Calculated properties

isolated system of one neutral aluminum atom and one neutral ruthenium atom, lowest electronic state found, relative to the separated-atom limit by scalar-relativistic r2SCAN (remark: not checked against measurements) → interatomic potential at 1.8 Å -0.547 eV, interatomic potential at 2 Å -2.081 eV
reaction SiCH3* → CH3* + Si* on Si-terminated MnP-type RhSi(011) (axes b < a < c) by harmonic transition-state theory on RPBE//rev-vdW-DF2 → log10 k_fwd (s⁻¹) at 200 °C 0.7, log10 k_fwd (s⁻¹) at 300 °C 2.7, log10 k_fwd (s⁻¹) at 400 °C 4.1, log10 of the reverse rate constant in s⁻¹ at 300 °C, per site at unit coverages 1.4
fluorinated m-HfO2(-111) with 18.3 F/nm², reaction Hf* + F* + Si(CH3)3(OCH3)(g) → Hf(OCH3)* + SiF(CH3)3(g) at a top Hf atom (originally bonded to already come out onto the surface, 6.3 Å from its site, and has 6 F), restructured surface, 1.31 nm² supercell by rev-vdW-DF2//r2SCAN+rVV10 (remark: not checked against measurements; includes a rearrangement of the surface; the surface has many rebuilt forms, and lower ones may exist; the surface is metastable, as it has a lower form) → reaction energy for uptake of the ligand -0.26 eV
α-aluminum(III) oxide, aluminum-site rhenium, charge state +1, 3 unpaired electrons, free-carrier scattering neglected, defect concentration 1 × 10²⁰ cm⁻³, directionally averaged by PBEsol (partly with r2SCAN force constants) + T-matrix and Boltzmann transport (remark: the same calculation in r2SCAN missed its lab check on dopants that give free carriers; the defect's scattering is probably a little low; leaves out scattering by the defect's spin or reorientation; may not be converged in the phonon mesh) → kL (T = 300 K, boundary scattering length 20 nm) 10.2 W/m·K, kL (T = 300 K, boundary scattering length 100 nm) 14.8 W/m·K, kL (T = 300 K, boundary scattering length 1000 nm) 20.2 W/m·K
elementary step *Al(acac)(CH3) → *Al(CH3) + *acac on NiAl(110) (Al/Ni-terminated), acac: acetylacetonate by RPBE//rev-vdW-DF2 (remark: this method puts whole depositions too far uphill) → reaction energy with each species adsorbed separately 0.74 eV
F-covered InP(110) at a coverage of 10.9 F atoms/nm², starting from the clean surface, simulation cell with a 1.47 nm² cross-section parallel to the surface by r2SCAN+rVV10 (remark: a rebuilt layer, which a real surface needn't reach) → mean Bader charge before the modification, lifted surface P bonded to 6 F of the added atoms -0.82 e, ⟨q_Bader⟩ after modification, lifted surface P bonded to 6 added F 4.02 e
C on Si's site near the interface of HfO2/SiO2 on Si0.75Ge0.25(001) strained to Si, 3.1 Å into the Si0.75Ge0.25 from interface 1, the upper (001) face of Si0.75Ge0.25 against SiO2 by HISS (remark: one site in one model; shallow levels aren't counted) → stable charge from the valence band maximum to the conduction band minimum of Si0.75Ge0.25 0.00 e
monoclinic ordered Sc0.125Al0.875N in Cm, aluminum-site arsenic, chemically ordered alloy, 2a site, 4 N neighbors, mean bond length 1.91 Å, elemental reservoirs by HSE (remark: not checked against measurements) → formation energy with the Fermi level at midgap 5.16 eV, ground-state defect charge for EF − EV = Eg/2 2 e, charge-state +2 formation energy (EF at the VB maximum) -0.21 eV, charge-state 0 formation energy (EF at the VB maximum) 5.82 eV, charge-state -2 formation energy (EF at the VB maximum) 14.28 eV, charge-state -4 formation energy (EF at the VB maximum) 24.66 eV
the reaction AlH(CH3)2I* + ScI2* → Al(CH3)2I* + ScHI2* on Al/Sc-terminated Al3Sc(111) by harmonic transition-state theory on r2SCAN+rVV10//rev-vdW-DF2 (remark: the same calculation in rev-vdW-DF2 missed its lab check on barriers; the barrier may be too low, as DFT didn't follow the whole path; a lower minimum lies just before the saddle) → base-10 logarithm of the per-site forward rate constant in s⁻¹ at 200 °C and unit coverages 13.0, base-10 logarithm of the per-site forward rate constant in s⁻¹ at 300 °C and unit coverages 13.1, base-10 logarithm of the per-site forward rate constant in s⁻¹ at 400 °C and unit coverages 13.1
V_O near the interface of an amorphous Al2O3 layer on bixbyite In2O3(001), 0.1 Å into the amorphous Al2O3 from interface 1, at a site bonded to 2 Al + 2 In, Fermi level at the VBM of bixbyite In2O3, against O2 molecules by r²SCAN (remark: one site in one model; includes a wider rearrangement of the stack; not converged with the cell's size; not checked against measurements) → defect formation energy in charge state +1 2.50 eV, defect formation energy in charge state 0 4.35 eV
single Mn atom on freestanding monolayer h-BN with one N vacancy, adsorbed from above by r2SCAN+rVV10 (remark: this method missed its lab check) → vertical displacement from the sheet midplane, upward positive 1.52 Å
model ruthenium native oxide, disordered RuO2 on Ru(0001), OH density 3.8 per nm², acetic acid adsorbed, cell footprint 1.57 nm² by r2SCAN+rVV10 (remark: not checked against measurements; one patch of a glass that a learned potential made) → E_ads of the molecule (negative = bound) -1.51 eV
W in Im-3m, W vacancy by r²SCAN → relaxation volume in a 216-site supercell -6.0 Å3, separation between the vacancy center and the closest tungsten atom 2.72 Å
Ga vacancy near the interface of Al2O3 on GaN(0001), interface 1: Ga-polar GaN(0001) against Al2O3, site 6.1 Å into GaN with 4 N neighbours by r²SCAN (remark: one site in one model; the defect moves or rebonds away from this site; not converged with the cell's size; the same calculation in HSE06 missed its lab check) → E(+3/+2) − EV, with EV of GaN 0.44 eV, E(+2/0) − EV, with EV of GaN 0.18 eV
indium gallium oxide (amorphous, 1 In per 5 Ga), O atom (bonded to 2 In and 2 Ga; 3.84 Å from the defect) at interstitial H (charge -1; as a hydroxyl; nearest metals Ga at 2.4 Å, Ga at 2.7 Å, In at 2.7 Å, Ga at 2.9 Å and Ga at 3.6 Å) by LAK on r2SCAN geometries (remark: such values missed their lab check; a learned potential made the glass; metals trap two of the electrons, and in HSE06 such forms are almost never as stable as charge +1; includes a lasting rearrangement of the glass) → ¹⁷O quadrupole coupling C_Q (eQV_zz/h) -3.10 MHz
single Mo adatom on the Cu(100) surface alloy with 25 at.% Al in the outermost layer by transition-state theory on r2SCAN+rVV10 (remark: not checked against measurements; the added element's arrangement is assumed; the prefactor is assumed, and may be tenfold off) → exchange frequency per pathway with a surface atom at 25 °C 17000 s⁻¹, exchange frequency per pathway with a surface atom at 100 °C 770000 s⁻¹, exchange frequency per pathway with a surface atom at 250 °C 5.9e+07 s⁻¹, exchange frequency per pathway with a surface atom at 400 °C 6.5e+08 s⁻¹
H2O on clean monoclinic ZrO2(-111), coverage 0.75 per nm², reacted: split into OH (on Zr) and H (on O), 1 O-H bond opened by RPBE-D3//r2SCAN+rVV10 (remark: other products may be lower) → adsorption energy of the reacted state relative to the gas-phase molecule (negative if exothermic) -1.17 eV
cubic Li2AgSn in F-43m by LAK (remark: not checked against measurements) → ρλ at constant λ 12.2 ×10⁻¹⁶ Ω m²
gas-phase reaction Al(CH3CH(CH2)CH3)2Cl → Al(CH3CH(CH2)CH3)(CH3CHCH2)Cl + CH3 by a collision-limit estimate on PBE0-D3(BJ) with Lindemann falloff (remark: not checked against measurements) → upper bound on the rate constant as log10(k/s⁻¹), 300 °C, 100 Pa N2 -9.0
cubic LuRu in Pm-3m, J ⟂ [100] within the (001) surface plane, single crystal, Fuchs-Sondheimer-type diffuse surfaces with p = 0 by r2SCAN + a Boltzmann size-effect model (remark: not checked against measurements; its bulk resistivity comes from a calculation that missed its lab check) → 295 K resistivity of a square nanowire, 5 nm × 5 nm cross-section 16.7 micro-ohm cm, 295 K resistivity of a square nanowire, 10 nm × 10 nm cross-section 11.8 micro-ohm cm, 295 K resistivity of a square nanowire, 20 nm × 20 nm cross-section 9.27 micro-ohm cm
reaction Ru(Cp)* + O* → Ru* + cyclo[CH(O)CHCHCHCH]* on Ru(10-15) by RPBE//rev-vdW-DF2 (remark: the saddle is only one stage's, and another may be higher; the barrier may be far too high, as the path may not begin at the reactant's lowest pose; DFT didn't follow the whole path) → barrier height from the separately adsorbed reactants 2.43 eV
tetragonal (P42/nmc) ZrO2 with Sc on 6.25% of the cation sites, compensating vacancies on 1.56% of the O sites and uncompensated vacancies on 1.56% of the O sites, stress-free, one quasi-random Zr30Sc2O62 cell by r2SCAN+rVV10 (remark: not checked against measurements) → mean optical dielectric constant 5.27
adsorbate-free Mo(110) surface, ordered monolayer of the carboxylic acid C12H24O2 (R-COOH → RCOO* + ½ H2, R = undecyl), 3.58 molecules/nm², 1 per cell by BEEF-vdW on rev-vdW-DF2 geometries (remark: not checked against measurements) → work function of the bare surface 4.79 eV
amorphous SiO2 with 4.1×10¹⁴ OH/cm², reaction O-[C3H9Si]* + AlCl3 → O-AlCl2* + [C3H9Si]Cl at a full inhibitor layer of (dimethylamino)trimethylsilane (bound by SiMe3(NMe2) + H* → SiC3H9* + C2H7N; 2.8 per nm²), supercell area 1.45 nm², p_gas = 10 Pa by transition-state theory on rev-vdW-DF2//r2SCAN+rVV10 (remark: not checked against measurements; one patch of a glass that a learned potential made; the slab has a lower form; with estimated vibrations) → activation energy for reaction out of the adsorbed state from the Arrhenius equation at 250 °C 1.21 eV, log10 of the rate constant from the adsorbed state in s⁻¹ at 250 °C 1.0, log kb (base 10, backward reaction, s⁻¹) at 250 °C 6.3, log10 of the reactive sticking coefficient at 250 °C -9.9